Formula  System  Method  Remark  Total energy difference with respect to the wurtzite phase [meV per formula unit]
rs-Al0.75Sc0.25N with 4.17 cation% Mg and 4.17 cation% Hf  stress-free, one quasi-random Al32Sc12Hf2Mg2N48 cell  DFT-LDA  the same calculation in r2SCAN+rVV10 missed its lab check  21.7
rs-GaN with 4.17 cation% Be and 4.17 cation% Ge  stress-free, one quasi-random Ga44Be2Ge2N48 cell  DFT-LDA  the same calculation in r2SCAN+rVV10 missed its lab check  871.2
zinc blende AlN co-doped with 16.7% Be and 16.7% Ti on the cation sites  stress-free, one quasi-random Al32Be8Ti8N48 cell  HSE06 on r²SCAN+rVV10 geometries  not checked against measurements  47.1
zinc blende Al0.75Sc0.25N with C on 2.08% of the anion sites and O on 2.08% of the anion sites  stress-free, one quasi-random Al36Sc12CN46O cell  r²SCAN+rVV10  not checked against measurements  107.2